| compound | symmetry | system | functional | remark | result |
|---|---|---|---|---|---|
| TaNbCN | P4/mmm | biaxial ε∥ = +2.4%, (001) plane | GGA-PBE | - | V/N 11.4 Å³ per atom |
| ScTaInC | P63mc | -1.6% biaxial strain in the (0001) plane | PET-OMAD-S (machine-learned potential) | - | strain energy Es 6.695 meV per atom; average in-plane stress (tensile positive) -4.234 GPa |
| YSc2InN4 | I-4m2 | -1.2% biaxial strain in the (110) plane | PET-OMat-S (machine-learned potential) | - | V/N 12.5 Å³ per atom |
| Pb6TeS2Se3 | Cm | - | GGA-PBE | - | ΔEf -0.48 eV atom⁻¹ |
| IrPt | R-3m | - | PET-OMat-S (machine-learned potential) | - | ΔEf 0.08 eV atom⁻¹ |
| Mn6CuAlC2 | P4/mmm | - | GGA-PBEsol | - | ΔEf -0.08 eV atom⁻¹ |
| Cd3BiPAs2 | P-6m2 | - | revTPSS | - | density of states within about 0.2 eV of the Fermi energy 0.176 states/eV per atom |
| SrCaHf2O6 | Imm2 | - | PBE0@PBE | - | computed energy gap 6.74 eV |
| ordered MgS0.5Se0.5 | P3m1 | uniaxially strained by -1% along [0001] | GGA-PBEsol | - | computed minimum direct energy gap 2.793 eV |
| Au3Cu4 | Imm2 | - | PET-OMAD-S (machine-learned potential) | without LO-TO splitting | highest-frequency Γ mode without LO–TO splitting 216 cm-1 |
| CrSSe | P3m1 | biaxial ε∥ = -1.5%, (0001) plane | rev-vdW-DF2 | - | density of states within about 0.2 eV of the Fermi energy 0.587 states/eV per atom; ⟨vF⟩ 3.118 10⁵ m/s; spin polarisation near the Fermi level 80.87 %; maximum atom-resolved spin moment 2.324 μB; strain energy Es 3.765 meV per atom; average in-plane stress (tensile positive) -2.063 GPa |
| SnSSe | P63mc | +1.6% biaxial strain in the (0001) plane | PBE+D3(BJ) | - | strain energy Es 4.738 meV per atom; average in-plane stress (tensile positive) 1.941 GPa |